Computed values

- adsorbed Ir(PF3) on Al/Ir-terminated IrAl(110): optB88-vdW//rev-vdW-DF2 (remark: the same calculation in rev-vdW-DF2 missed its lab check) reaction energy to form it from solid iridium and gaseous HF, PH3 and H2 -1.99 eV
- aqueous cleavage of the Si-O bond of Si(OH)2-O in the ring Si(OH)2O(Si(OH)2O)2 (a cluster model of strained SiO2) by F⁻, 3 further explicit waters, etchant at 1 mol/L, associative path: ωB97M-V/C-PCM//B3LYP-D4 (remark: this method missed its lab check) ΔGRC relative to isolated reactants (T = 25 °C) -20.1 kJ mol⁻¹, G(TS1) − G(separated reactants) for Si–F formation at 25 °C 16.2 kJ mol⁻¹, free energy of the adduct intermediate relative to the isolated reactants at 25 °C -5.1 kJ mol⁻¹, G(TS2) − G(separated reactants) for the Si–O bond-breaking step at 25 °C 28.5 kJ mol⁻¹, Gibbs free energy change from the separated reactants to the product complex at 25 °C 4.5 kJ mol⁻¹
- decomposition of surface-bound HCOO to surface-bound CO2 and hydrogen adatom on W(110): harmonic transition-state theory on optB88-vdW//rev-vdW-DF2 (remark: the same calculation in rev-vdW-DF2 missed its lab check on barriers) log10(k1/s⁻¹), forward step, T = 200 °C 7.4, log10(k1/s⁻¹), forward step, T = 300 °C 8.5, log10(k1/s⁻¹), forward step, T = 400 °C 9.3, 300 °C reverse rate constant per site at unit coverages, log10(k/s⁻¹) 6.2
- H-covered Si(001)-2×1, reaction SiHCl(g) + H* → SiH2Cl* (insertion in a surface bond) at a surface Ge atom next to Si, 2.36 nm² cell: RPBE//r2SCAN+rVV10 (remark: not checked against measurements; a lower path may exist) activation energy from the adsorbed state 0.15 eV, ETS relative to separated reactants -0.03 eV, reverse barrier height Eb,rev 1.88 eV
- (101) surface of α-cristobalite SiO2 with a single-silanol density of 4.9 nm⁻², surface O atom (bonded to Si, and to Hf of the adsorbate; 0.2 Å below the adsorbate-free surface's top heavy atom) beside the adsorbed product of the step O-Hf(C5H5)(NMe2)2* + H → O-Hf(C5H5)(NMe2)(NMeCH2)* + H2 (earlier: HfCp(NMe2)3 binds at O-H and loses NMe2 as HNMe2), coverage 0.61 per nm²: HSE06 ΔSCF on r2SCAN+rVV10 geometries (remark: its lab check passed, but had no case like this; the product may have lower forms) oxygen 1s ionisation energy referred to the adsorbate-free surface's vacuum level after calibration against a single measured line 536.51 eV, ΔBE(O 1s) vs. the substrate peak -1.44 eV
- clean (0001) facet of Ru, reaction AcOH → OAc* + H* (by O-H scission; AcOH = acetic acid), 1.01 nm² cell, gas at 10 Pa: transition-state theory on optB88-vdW//r2SCAN+rVV10 (remark: r2SCAN+rVV10 missed its lab check on sticking probabilities; assumes that the H is carried off; with estimated vibrations) log₁₀ of the net reaction rate per surface site (s⁻¹) at 150 °C, side reactions ignored 4.5, log₁₀ of the net reaction rate per surface site (s⁻¹) at 250 °C, side reactions ignored 4.5, log₁₀ of the net reaction rate per surface site (s⁻¹) at 350 °C, side reactions ignored 4.4, log₁₀ of the net reaction rate per surface site (s⁻¹) at 450 °C, side reactions ignored 4.3
- HF adsorbed on amorphous Si3N4 with 4.3 F and 4.3 NH per nm², coverage 0.86 per nm², intact: HSE06-D3//r2SCAN+rVV10 (remark: not checked against measurements; one small patch, and a learned potential made the glass; the surface is metastable, as it has a lower form) adsorption energy E_ads (negative = exothermic) -0.57 eV
- inverse spinel O4SnZn2 (space group P4_122), Zn-site Pb (PbZn), on the 4c site with 4 O neighbours at a mean 1.99 Å: DD-RSH-CAM zero-phonon line for hole capture in charge state +1 2.67 eV, lattice relaxation energy for hole capture by the +1 charge state 1.11 eV, mean phonon energy ħω for hole capture at q = +1 71 meV, lower bound on the HR factor for hole capture at charge +1 15.6, classical nonradiative hole-trapping barrier (defect charge +1 before capture) 0.54 eV, Eem (radiative h⁺ capture, initial charge +1) 1.55 eV
- CH3CHCHC* dissociation to CH3CCHC* and H* on NiSi(010) with mixed Ni/Si termination (indexed with b < a < c): harmonic transition-state theory on r2SCAN+rVV10//rev-vdW-DF2 (remark: the same calculation in rev-vdW-DF2 missed its lab check on barriers) log10(k1/s⁻¹), forward step, T = 200 °C 0.2, log10(k1/s⁻¹), forward step, T = 300 °C 2.5, log10(k1/s⁻¹), forward step, T = 400 °C 4.1, 300 °C reverse rate constant per site at unit coverages, log10(k/s⁻¹) 1.5
- SiH3 on Si-terminated hexagonal MoSi2(10-11): rev-vdW-DF2 (remark: this method missed its lab check; some starts fell apart, so it may be short-lived) ΔE_form (ref. SiH4(g) and H2(g)) -0.80 eV
- 4H-SiC (space group P63mc), O on C's site next to a vacancy of C, in the lowest form on its migration path: PBEsol (remark: a rival form or path lies close; not checked against measurements) defect relaxation volume for q = 0 -2.1 Å3
- Si-I, Zn–Zn defect pair (ZnSi–ZnSi), charge -1, spin 1/2, about C2h symmetry, nucleus: Si with 4 Si at 2.33 to 2.36 Å, 2.33 Å from the atom with the most spin, mean of 4 alike: r2SCAN on HSE06 geometries (remark: probably depends on the cell's size; the isotropic part lacks core polarization) A_iso(²⁹Si) 2.06 MHz, A_dip(²⁹Si) (A∥ = A_iso + 2A_dip) -0.80 MHz
- amorphous InGaZnO4 cooled from the melt at 3 K/ps, O atom (bonded to 2 Ga and 1 Zn; to 3 Ga and 1 Zn without the defect; 3.09 Å from the defect) at an O vacancy holding two H (charge +2; as one H on metal and a hydroxyl; the missing O was bonded to 2 In and 1 Ga; nearest metals Ga at 1.9 Å, In at 2.0 Å, In at 2.3 Å, Ga at 3.3 Å and Zn at 3.6 Å): HSE06 on r2SCAN geometries (remark: such values missed their lab check; a learned potential made the glass) electric quadrupole coupling constant C_Q of the O-17 nucleus 3.77 MHz
- amorphous Ga-Zn-O with Ga:Zn = 1:1, Zn atom (bonded to 4 O; 2.27 Å from the defect) at interstitial H (charge -1; as H on metal; nearest metals Zn at 1.7 Å, Zn at 1.9 Å, Zn at 2.3 Å, Zn at 2.8 Å and Zn at 3.0 Å): HSE06 on r2SCAN geometries (remark: such values missed their lab check; a learned potential made the glass; usually not the lowest form at this charge; includes a lasting rearrangement of the glass) C_Q(⁶⁷Zn) -21.9 MHz
- the reaction (CH3)3CNH2* → CH3C(CH2)(CH3)NH2* + H* on Rh(111) precovered with 7.9 NH per nm², 1.01 nm² cell: harmonic transition-state theory on optB88-vdW//rev-vdW-DF2 (remark: the same calculation in rev-vdW-DF2 missed its lab check on clean surfaces' barriers; the layer rearranges into a higher form than its reference, and a lower one may exist; may be too fast, as any rise to the separated fragments isn't counted) log10(k1/s⁻¹), forward step, T = 200 °C -6.1, log10(k1/s⁻¹), forward step, T = 300 °C -3.1, log10(k1/s⁻¹), forward step, T = 400 °C -0.9, log10(reaction probability per collision from the gas) at 300 °C, site blocking by the layer ignored -14.3
- anatase cell of 8 TiO2 units with 2 Sc and 1 Mo occupying Ti positions, lowest arrangement found, stress-free, space group Cm, the ideal anatase cell's axes a ≤ b: PBEsol (remark: not checked against measurements; the cell is polar, so this may be a frozen ferroelectric's response; includes local shifts around the defects) ionic contribution to the polarization based on formal charges 2.6 μC/cm2